compound  symmetry  method  remark  formation enthalpy [eV per atom]  experiment
CaAu2Zn2Ga2  R-3m  optB88-vdW  doubtful: it includes the strain energy of another functional's geometry  -0.40  -
ordered Bi2S0.5Te2.5  Cm  PET-MAD-S 1.6+D3(BJ) (machine-learned potential)  -  -0.31  -
In3P2As  C2  PET-OMAD-S (machine-learned potential)  -  -0.20  -
Ti4CrWGa4  P4/m  AM05  doubtful: it includes the strain energy of another functional's geometry  -0.31  -
BaTa2O6  C2/m  r²SCAN+D3(BJ)-ATM  -  -3.23  -
K4CdP2  R-3m  PET-OMat-S (machine-learned potential)  -  -0.37  -
rutile titanium dioxide  P42/mnm  DFT-LDA  doubtful: it includes the strain energy of another functional's geometry  -3.53  formation enthalpy -226 kcal/mol (rutile, 298 K)
ordered PuSe0.75S0.25  Pm-3m  MACE-MPA-0 (machine-learned potential)  -  -1.70  -
In4GaAs4N  I4/m  r2SCAN meta-GGA  -  0.02  -
Ti3Cu2  I4/mmm  DFT (PBEsol)  -  -0.09  -
Fe2Rh8Zn2SnPb3  I4/mmm  r2SCAN meta-GGA  -  -0.19  -
LiBaBiI6  P312  SevenNet-l3i5 (machine-learned potential)  -  -1.18  -
Mg2SbPO6  Cmcm  rSCAN  doubtful: it includes the strain energy of another functional's geometry  -2.59  -
Ti3Ga  Pmmn  PET-OMat-S (machine-learned potential)  -  -0.31  -
CsKCdPbO4  P2/m  r²SCAN+D3(BJ)  doubtful: it includes the strain energy of another functional's geometry  -1.32  -
La2Y4LiAg5  I4/mmm  r2SCAN meta-GGA  -  -0.26  -